We ran HSE06 on Ba6Bi2K3O3Sb (C2/m) and found that its volume is 31.2 Å³/atom.